Computed values

Compound & System & Theory & Remark & ΔE$_f$ w.r.t. 0.5 SrTiO$_3$ + 0.5 SrZrO$_3$ (both perovskite) [meV per formula unit] \\
\hline
a (001) superlattice of perovskite SrTiO3 and SrZrO3 & 1 and 1 cation planes in turn, stress-free & r2SCAN+rVV10 & not checked against measurements & 72.3 \\